LaCo2In2B [P4/mmm] by HSE => density of states within about 0.2 eV of the Fermi energy 0.328 states/eV per atom, spin polarization near the Fermi level -3.01 %, maximum local spin moment 1.661 Bohr magnetons
HfTaAl2 [P4/mmm] by HSE (remark: doubtful: it includes the strain energy of another functional's geometry) => ΔE_f -0.32 eV per atom
Al2B4As5P [Cm] by PET-OMat-S (machine-learned potential) => ΔE_f 0.00 eV per atom
InAl5N4P2 [P3m1] by PET-MAD-S 1.6 (machine-learned potential) => lowest optical phonon frequency at Γ (imaginary shown as negative) 19.11 cm-1
ZrZnGa [F-43m] by rMS-RPBEl => volume 18.8 Å3/atom
Pb3Sn2S3Se2 [R3m] by HSE => theoretical direct band gap 0.343 eV
Li2TiCl6 [R-3] by rVV10 => directionally averaged hole effective mass (harmonic mean) 1.116 m_e, isotropic shear modulus μ (Hill approximation) 11.47 GPa, Hill Young's modulus E_H 29.09 GPa, C11 52.19 GPa, C12 16.79 GPa
Ti2PdSi2 [P4/mbm] by PET-OMat-S (machine-learned potential) => C44 109.4 GPa, ν_H 0.243, polycrystalline longitudinal sound velocity 6.932 km s⁻¹, isotropic aggregate V_S 4.038 km s⁻¹, Debye characteristic temperature from elastic data 542.1 K
Ba4AsBr5 [Immm] by GGA-PBEsol => mean high-frequency relative permittivity 4.240, static refractive index n(0) averaged over directions 2.059
Ru3Co2Al5 [P2/m] by r²SCAN => volume 12.5 Å3/atom
rock-salt ZrC [Fm-3m] by r²SCAN => resistivity ρ at 300 K 18.4 micro-ohm cm [expt.: resistivity 42 μΩ cm (298 K)]
Al2In2N2PAs [Pmm2], +2% biaxial strain in the (100) plane by HISS => theoretical E_gap 0.00 eV
HfSi3C4 [Amm2], in the TiSi3C4 lattice by GFN1-xTB (tight binding) => lowest optical phonon frequency at Γ (imaginary shown as negative) 99.49 cm-1
Sr2ZrAlO6 [Fm-3m] by GGA-PBEsol => volume 12.4 Å3/atom
WTi2MoC4 [R3m] by GGA-PBEsol => lowest optical phonon frequency at Γ (imaginary shown as negative) 80.14 cm-1
In4AsPBi2 [I-4], (001) plane strained biaxially by +0.75% by GGA-PBEsol (remark: without LO-TO splitting) => highest optical phonon frequency at Γ 289 cm-1
BeInAlTe2Se2 [C2] by GGA-PBEsol => calculated density 4.998 g cm⁻³, ⟨d_NN⟩ 2.381 angstrom, a-axis lattice constant 8.037 angstrom, lattice parameter b 11.04 angstrom, unit-cell edge length c 5.811 angstrom, β (conventional cell) 133.4 degrees
SrLiBi [P6_3/mmc] by WC => directionally averaged hole effective mass (harmonic mean) 0.097 m_e
Sc4Au3In [R-3m], at a pressure of 4.5 GPa by GGA-PBEsol => lowest optical phonon frequency at Γ (imaginary shown as negative) 30.76 cm-1
Hf6SeS5 [P-62m] by GGA-PBEsol => bulk modulus K 158 GPa
Ga4Te2SeS [R3m] by HSE06+D3 => calculated density 4.954 g cm⁻³, ⟨d_NN⟩ 2.488 angstrom, a-axis lattice constant 3.884 angstrom, unit-cell edge length c 49.66 angstrom, Ga-site bond length averaged over the 4 nearest neighbours 2.514 angstrom
Pb6S3Se2Te [P3m1] by TASK => directionally averaged hole effective mass (harmonic mean) 0.511 m_e
CuAu2AsSe4 [I-42m] by HSE => volume 24.3 Å3/atom
Ga7P2As2Sb3 [I-4m2] by HSE => electron band mass 0.08 m_e